{"formula": "Ga5N2PAs2", "sg": "R3m", "xc": "r²SCAN", "formation energy [eV atom⁻¹]": -0.23}